r2SCAN meta-GGA run on crystalline InAs (F-43m) containing 6.25 Ge_As impurities per hundred As sites (1.1×10²¹ cm⁻³), periodic impurities in the neutral charge state, lattice vectors from r2SCAN+rVV10 before doping (remark: the same calculation in HSE06 missed its lab check) finished: change in m_opt with SOC relative to without SOC (undoped host, RBA, matched hole density) = 20 %
PBEsol on r2SCAN geometries run on H-terminated Si(111) (one H per surface Si atom), recoil ejection of SiH from the surface, kick 25° from the outward normal at a random open azimuth to the group SiH as a whole, which has 3 Si-Si bonds to the surface and whose Si lies 1.50 Å below the highest atom, 1.15 nm² cell at 0 K (remark: the same calculation in r2SCAN missed its lab check on differences between elements' cohesive energies) finished: frozen-geometry removal energy E_rem of neutral SiH = 6.85 eV
scalar-relativistic r2SCAN run on pair of neutral K and Ba atoms in vacuum, lowest electronic state found, relative to the separated-atom limit (remark: not checked against measurements) finished: interatomic potential at 3.25 Å = 0.178 eV, interatomic potential at 3.5 Å = 0.010 eV, interatomic potential at 3.75 Å = -0.092 eV
LAK on r2SCAN geometries run on amorphous InGaZnO4 generated with a cooling rate of 270 K/ps, Zn atom (bonded to 4 O at 1.87 to 2.01 Å), undefected host, quenched structure no. 3 (remark: such values missed their lab check; a learned potential made the glass) finished: nuclear quadrupole coupling constant C_Q of ⁶⁷Zn = -22.1 MHz
B2GP-PLYP-D3(BJ)//ωB97X-D3(BJ) run on gas-phase ion-pair formation e⁻ + Hf(MeCp)2Me → Hf(MeCp)Me⁺ + MeCp⁻ + e⁻ (remark: not checked against measurements) finished: thermochemical threshold at 0 K = 9.11 eV
HSE06 on r2SCAN geometries run on ZnTe (zinc telluride) in F-43m, #216, Na_Zn at the (111) intrinsic stacking fault, defect charge of -1 (remark: not checked against measurements) finished: dopant segregation energy at the site closest to the fault plane, taken from the side of the polar fault with the lower dopant energy, negative values meaning segregation is favored = -0.040 eV
r2SCAN-D4//ωB97X-D3(BJ) run on the gas-phase dissociation Sb(iPr)Cl2 → Sb(iPr)Cl + Cl (remark: not checked against measurements) finished: D_0 = 3.48 eV
LAK run on NbNiB2 in Pnma, #62, crystal structure from r2SCAN, cell edges b, a, c in order of increasing length finished: mean Fermi velocity v_F = 3.99 ×10⁵ m/s
r2SCAN+rVV10 + harmonic transition-state theory on rescaled rev-vdW-DF2 geometries and vibrations run on H diffusion toward the bulk at the Si-terminated (111) surface of C54 TiSi2, axes a < b < c, 1.5 H atoms/nm², from its most stable site up to 2.15 Å deep to that 2.15 to 4.3 Å deep, no tunneling (remark: not checked against measurements; the clean surface is partly reconstructed) finished: log10 k (k in s⁻¹) at 200 °C = 8.0, log10 k (k in s⁻¹) at 300 °C = 8.9, log10 k (k in s⁻¹) at 400 °C = 9.6
PBE0-D3(BJ)//ωB97X-D3(BJ) run on gaseous PtMe3, name: trimethylplatinum (remark: not checked against measurements) finished: ionization energy without geometry relaxation = 7.47 eV, adiabatic ionization energy = 6.51 eV, VEA = 0.95 eV, adiabatic electron affinity EA_ad = 1.85 eV, anion vertical detachment energy = 2.51 eV
DD-PBE0 on HSE06 geometries run on 4H-silicon carbide, silicon vacancy neighboring substitutional phosphorus on the silicon site, 4H polytype, charge -1, spin 1, on the hexagonal site of Si and the quasi-cubic site of Si, about Cs symmetry, nucleus: C with 3 Si at 1.82 Å, 3.32 Å from the atom with the most spin finished: ¹³C isotropic hyperfine parameter a_iso = 57.5 MHz, ¹³C anisotropic hyperfine parameter b (A∥ = a + 2b) = 18.9 MHz, N↑ − N↓ in the atom's Voronoi cell = 0.433 electrons
RPBE//rev-vdW-DF2 run on *HCHO → *HCO + *H on the Co/Si-terminated CoSi2(110) facet (remark: not checked against measurements) finished: surface reaction energy ΔE, each adsorbate in its own cell = 0.67 eV